cubic diamond (C), Ti_C center, neutral / HSE06 (remark: from a small supercell, whose images affect the defect strongly) / nearest-neighbor Ti–C distance (3 C atoms): 1.78 Å / Ti–C stretching force constant for the 3 nearest C neighbors: 34.3 eV/Å² / distance between Ti and its 4th closest C neighbour: 2.06 Å / spring constant along the line from titanium to the 4th closest carbon atom: 12.9 eV/Å²
4H-SiC, Ti_C center, 4H polytype, hexagonal (h) C site, charge +2, Ti relaxed off the site, like an interstitial beside a vacancy / r²SCAN / d(Ti–C) for the 2 closest C neighboring Ti or its starting site: 2.14 Å / Ti–C stretching force constant for the 2 nearest C atoms among the neighbors of Ti and of its initial site: 7.8 eV/Å² / minimum titanium–silicon separation within the combined coordination environment of Ti and its starting site: 2.23 Å / radial force constant for the shortest Ti–Si contact (counting Si atoms neighbouring Ti or its unrelaxed site): 16.2 eV/Å² / length of each of the 2nd through 3rd shortest Ti–Si contacts, counting neighbors of Ti and of its unrelaxed position: 2.34 Å / k_stretch(Ti–Si) for the 2nd–3rd nearest Si neighbouring Ti or its starting site: 12.0 eV/Å²